First-principles data

Formula	Space group	Theory	Remark	Magnetization M [μB per atom]
Hf3TiTe2	C2/m	r²SCAN+rVV10	-	0.00
MnO2	P42/m	r²SCAN+U	-	0.00
VRa11O13	P4/mmm	r²SCAN+U	-	0.00
AlMnOF5	Pc	r²SCAN+U	-	0.00
GdVWO6	P21	r2SCAN meta-GGA	-	0.00
PaLaSe4	P2/m	r²SCAN+rVV10	-	0.00
PtMnTi	P21/m	r2SCAN meta-GGA	-	0.00
ZnY2BaO5	Pnma	r2SCAN meta-GGA	-	0.00
CrMnFe4As2	Amm2	r2SCAN meta-GGA	-	0.00
Co2La2O5	Ima2	HSE06 hybrid DFT	-	0.00
BaTa2Se4	Cmm2	r²SCAN+rVV10	-	0.00
VLiH4	P4/mmm	r2SCAN meta-GGA	-	0.00
LuNd4Li5Se2S8	P-1	r2SCAN meta-GGA	4f moments left out	0.00
Ni2AgKF6	Pmc21	r²SCAN+U	-	0.00
Cs3CrO4Cl	I4/mcm	r2SCAN meta-GGA	-	0.00
CdCl2-type MnCl2	-	r²SCAN+rVV10	-	0.00
YSeCl7	R3	r²SCAN+D4	-	0.00
NbTaN	P31m	r2SCAN meta-GGA	-	0.00
VMnCuO5	C2/c	r2SCAN meta-GGA	-	0.38
LaAuO6Se	P2/c	r²SCAN+rVV10	-	0.00
Ba2LiNaF6	I4/m	r2SCAN meta-GGA	-	0.00
LuOF	P4/nmm	r²SCAN+rVV10	-	0.00
Ti2V7Fe	P4/mmm	r2SCAN meta-GGA	-	0.00
Pd2NaKS4	C2/m	r²SCAN+rVV10	-	0.00